According to r2SCANh, rhombohedral Ti₁₅GeS₃₂ (R3̄m) has a calculated band gap of 0.4 eV.
According to r2SCANh, rhombohedral Bi₈Cd₁₆Sb₇AsO₄₈ (R3) has a formation energy of -1.4 eV/atom.
According to r2SCAN, the (112) surface of FePO4 (Cmcm) has an ionization potential of 7.7 eV.
According to r2SCAN, the orthorhombic La₅N₄ (001) surface (Immm) has a surface energy of 0.8 J/m2.
At the r2SCAN level, the tetragonal ZrTi₃As₂ (114) surface (I4mm) shows a surface energy of 1.8 J/m2.
At the r2SCAN+rVV10 level, BaZn3 (Pmmn) shows a bulk modulus of 43 GPa.
According to r2SCAN, tetragonal Pt₈Cd (I4/mmm) has a bulk modulus of 245 GPa.
At the r2SCAN+U level, triclinic Ba₁₆Co₁₅SbO₄₈ (P1̄) shows a volume of 14 Å³/atom.